{"compound": "Fr8Hg2AsP3", "space_group": "Pm", "method": "PET-MAD-S 1.6 (machine-learned potential)", "volume per atom [Å³/atom]": 45.9}
{"compound": "intermetallic Mo6NiGa", "space_group": "Pm-3, cubic", "method": "SevenNet-0 (machine-learned potential)", "volume per atom [Å³/atom]": 15.2}